First-principles data

Calculations on a (001)-oriented LuVO3 perovskite surface (5.1-Å-thick slab) with HSE06 yield a computed electronic band gap of 2.5 eV.
Calculations on an iron-for-arsenic substitution (Fe(As)) in cadmium diarsenide (#98) (1 out of 16) with HSE06 yield a computed width of the largest electronic gap close to EF of 0.920 eV, a computed E_gap (HOMO-LUMO) of 0.920 eV, a total magnetization of the cell of 3 μ_B and a maximum spin magnetic moment on a single atom of 3.073 μ_B. In the lab, undoped CdAs2 (tetragonal, I4122) shows a band gap of 1.0 eV.
With PBEsol, we obtain for Na5Li3 (Im-3m) a cell volume per atom of 30 Å³ per atom.
With r2SCAN, we obtain for Ba5Bi2OTe (P4/mmm) a computed width of the largest electronic gap close to EF of 0.790 eV and a computed E_gap (HOMO-LUMO) of 0.790 eV.
With PET-OMat-S (machine-learned potential), we obtain for Ge2 S1 Se2 Sn1 (#156) a bulk modulus K of 34 GPa.
Calculations on a (100)-oriented Pd1 Si2 Zr2 surface (#71) (7.6-Å-thick slab) with LDA yield a DOS near EF (about ±0.2 eV) of 0.823 states/eV per atom.
With PBEsol+DMFT, we obtain for a (100) film of CdCoOS (about 11 Å thick (on the ordered crystal's own axes)) a max. long-lived d moment (PM state) of 2.632 μ_B and a maximum equal-time d-shell moment of 2.700 μ_B.
With r²SCAN+SOC, we obtain for a tantalum-for-niobium substitution (Ta(Nb)) in diniobium trioxide (#15) (12.5% Ta substitution) a DOS near EF (about ±0.4 eV) of 0.239 states/eV per atom.
Calculations on a sodium-for-hafnium substitution (Na(Hf)) in Al3 Hf2 Ti2 (#65) (1 out of 8) with PBEsol yield a substitutional energy of 2.9 eV.
Calculations on a neutral vacant gallium site (Va(Ga)) (12-fold site) in Co1 Er1 Ga5 (#123) (supercell size: 28 atoms) with PBEsol yield an average outward movement of the atoms coordinating the defect site of -0.021 Å and a largest displacement of a host atom of 0.037 Å.
Calculations on the (110) surface of TaWSi4 (P4/mmm) (9.1 Å film) with HSE06 yield a workfunction of 4.2 eV.
With WC, we obtain for a (010)-oriented As3 Ga5 N1 P1 surface (#44) (7.6-Å-thick slab) an electron affinity (EA) of 4.5 eV.
Calculations on Ba3 O6 V1 (#36) with MACE-MPA-0 (machine-learned potential) (remark: doubtful: the cell is unstable against strain in DFT) yield a bulk modulus K of 50 GPa.
With PET-OMat-S (machine-learned potential), we obtain for Ag1 Au2 In2 (#59) (remark: without LO-TO splitting) a highest-frequency Γ mode without LO–TO splitting of 152 cm^-1.
Calculations on B4 Ca2 Ir5 (#69) with r2SCAN yield a DOS near EF (about ±0.4 eV) of 0.309 states/eV per atom.
Calculations on a neutral vacant hydrogen site (Va(H)) in H1 I1 O1 Pb1 (#12) (32-atom cell, μi = μi(pure element)) with r²SCAN+rVV10 yield an E_f of 2.5 eV.